First-principles data

formula	symmetry	system	method	remark	result
PtV3Hf2	R-3m	neutral vacant Pt site (Va(Pt)), 24-atom cell	r2SCAN	-	average displacement of first-nearest-neighbor atoms away from the defect site -0.021 Å; largest host-atom relaxation distance 0.112 Å
Pd6Ca2Ge3	P31m	neutral antisite Ge on the Pd sublattice (GePd) (10-fold site), 33-atom cell	r2SCAN	-	average displacement of first-nearest-neighbor atoms away from the defect site -0.007 Å; largest host-atom relaxation distance 0.054 Å
InPd6Cr	P4/mmm	neutral antisite In on the Cr sublattice (InCr), 32-atom cell	PBEsol	-	average displacement of first-nearest-neighbor atoms away from the defect site 0.052 Å; largest host-atom relaxation distance 0.060 Å
Al5Ru6Ti	I4/mmm	neutral antisite Ti on the Al sublattice (TiAl) (site 1 of 3), 24-atom cell	r2SCAN	-	average displacement of first-nearest-neighbor atoms away from the defect site 0.007 Å; largest host-atom relaxation distance 0.025 Å
ordered Ge0.875Si0.125	P21/m	neutral vacant Si site (VSi), 64-atom cell	r2SCAN	-	average displacement of first-nearest-neighbor atoms away from the defect site -0.554 Å; largest host-atom relaxation distance 2.153 Å
ordered In0.25Ga0.75Se0.5S0.5	P-3m1	neutral vacant Ga site (VGa) (next to 1 In and 3 S), 48-atom cell	r2SCAN+D3(BJ)	-	average displacement of first-nearest-neighbor atoms away from the defect site -0.543 Å; largest host-atom relaxation distance 1.200 Å
RuLa2N3	Immm	neutral vacant La site (VLa), 30-atom cell	r2SCAN	-	average displacement of first-nearest-neighbor atoms away from the defect site 0.157 Å; largest host-atom relaxation distance 0.258 Å
Al3Ru8Ti5	P2/m	neutral vacant Ti site (VTi) (next to 8 Ru), 32-atom cell	r2SCAN	-	average displacement of first-nearest-neighbor atoms away from the defect site -0.009 Å; largest host-atom relaxation distance 0.079 Å
Mo3Ti3Ge2Si	P31m	neutral antisite Ti on the Ge sublattice (TiGe), 27-atom cell	r2SCAN	-	average displacement of first-nearest-neighbor atoms away from the defect site 0.054 Å; largest host-atom relaxation distance 0.231 Å
Si7C4Ge3	P1	neutral Si vacancy (site 5 of 7), 28-atom cell	r2SCAN	doubtful: the result may have an error that comes from the set-up or the analysis	average displacement of first-nearest-neighbor atoms away from the defect site 0.037 Å
CdPb5Se3Te3	P3m1	neutral antisite Se on the Te sublattice (SeTe) (site 1 of 3), 36-atom cell	HSE06	-	average displacement of first-nearest-neighbor atoms away from the defect site -0.103 Å; largest host-atom relaxation distance 0.106 Å
In2Y6CO	Fm-3m	neutral antisite In on the Y sublattice (InY), 30-atom cell	r2SCAN	-	average displacement of first-nearest-neighbor atoms away from the defect site 0.190 Å; largest host-atom relaxation distance 0.413 Å
ordered AlAs0.25Sb0.75	P3m1	neutral antisite Sb on the As sublattice (SbAs), 72-atom cell	r2SCAN	-	average displacement of first-nearest-neighbor atoms away from the defect site 0.141 Å; largest host-atom relaxation distance 0.162 Å
L12 ScIr3	Pm-3m	neutral Sc vacancy, 32-atom cell	r2SCAN	-	average displacement of first-nearest-neighbor atoms away from the defect site -0.113 Å; largest host-atom relaxation distance 0.113 Å
Ni3ZrGe2Si2	Pm	neutral vacant Si site (VSi) (10-fold site), 32-atom cell	PBEsol	doubtful: a label or description may not fit the structure that was computed	average displacement of first-nearest-neighbor atoms away from the defect site -0.217 Å
ordered Sn0.0625Ge0.0625Si0.875	Cm	neutral vacant Si site (VSi) (site 13 of 14), 48-atom cell	r2SCAN	-	average displacement of first-nearest-neighbor atoms away from the defect site -0.552 Å; largest host-atom relaxation distance 1.845 Å
Ga9TiSc2	P4/mmm	neutral vacant Ga site (VGa) (site 2 of 4), 24-atom cell	r2SCAN	-	average displacement of first-nearest-neighbor atoms away from the defect site -0.039 Å; largest host-atom relaxation distance 0.160 Å
CoTa2Ti2	I4/mmm	neutral antisite Ti on the Co sublattice (TiCo), 25-atom cell	PBEsol	-	average displacement of first-nearest-neighbor atoms away from the defect site 0.086 Å; largest host-atom relaxation distance 0.113 Å
GaMnSi	I4/mmm	neutral vacant Ga site (VGa), 30-atom cell	r2SCAN	-	average displacement of first-nearest-neighbor atoms away from the defect site -0.007 Å; largest host-atom relaxation distance 0.115 Å
ordered In0.75Al0.25P0.75As0.25	Cm	neutral antisite In on the Al sublattice (InAl) (next to 3 As and 1 P), 32-atom cell	r2SCAN	-	average displacement of first-nearest-neighbor atoms away from the defect site 0.131 Å; largest host-atom relaxation distance 0.148 Å
Fe3Co5	R-3m	neutral Co vacancy (next to 8 Co), 32-atom cell	r2SCAN	-	average displacement of first-nearest-neighbor atoms away from the defect site 0.002 Å; largest host-atom relaxation distance 0.025 Å
Co9WNb2	R3m	neutral vacant Nb site (VNb) (site 2 of 2), 36-atom cell	r2SCAN	-	average displacement of first-nearest-neighbor atoms away from the defect site -0.116 Å; largest host-atom relaxation distance 0.137 Å
Si3CGe2	Cm	neutral vacant Si site (VSi) (site 1 of 3), 36-atom cell	r2SCAN	doubtful: the result may have an error that comes from the set-up or the analysis	average displacement of first-nearest-neighbor atoms away from the defect site 0.339 Å
tellurium trioxide (TeO3)	P6322	neutral vacant O site (VO), 48-atom cell	r2SCAN	-	average displacement of first-nearest-neighbor atoms away from the defect site 0.061 Å; largest host-atom relaxation distance 0.229 Å
half-Heusler RhThSb	-	neutral vacant Th site (VTh), 24-atom cell	r2SCAN	-	average displacement of first-nearest-neighbor atoms away from the defect site 0.085 Å; largest host-atom relaxation distance 0.085 Å
La2RhNi8Al	Cmmm	neutral La vacancy, 36-atom cell	r2SCAN	-	average displacement of first-nearest-neighbor atoms away from the defect site -0.078 Å; largest host-atom relaxation distance 0.278 Å
Al3GaIn2Sb6	P1	neutral vacant Sb site (VSb) (site 1 of 3), 36-atom cell	r2SCAN	-	average displacement of first-nearest-neighbor atoms away from the defect site -0.329 Å; largest host-atom relaxation distance 1.099 Å
IrRu5Nb4	P-1	neutral vacant Nb site (VNb) (12-fold site), 30-atom cell	r2SCAN	-	average displacement of first-nearest-neighbor atoms away from the defect site -0.073 Å; largest host-atom relaxation distance 0.537 Å
Rb3PtH5	P4/mbm	neutral Rb vacancy (8-fold site), 36-atom cell	r2SCAN	-	average displacement of first-nearest-neighbor atoms away from the defect site 0.110 Å; largest host-atom relaxation distance 0.221 Å
GaNbMg14	P-6m2	neutral vacant Mg site (VMg) (next to 12 Mg), 32-atom cell	r2SCAN	-	average displacement of first-nearest-neighbor atoms away from the defect site -0.034 Å; largest host-atom relaxation distance 0.087 Å
GaAgSe2O8	C2/m	neutral vacant Ga site (VGa), 48-atom cell	r2SCAN	-	average displacement of first-nearest-neighbor atoms away from the defect site 0.216 Å; largest host-atom relaxation distance 0.604 Å
ordered LaPtSb0.5P0.5	P3m1	neutral antisite Sb on the P sublattice (SbP), 24-atom cell	r2SCAN	-	average displacement of first-nearest-neighbor atoms away from the defect site 0.141 Å; largest host-atom relaxation distance 0.807 Å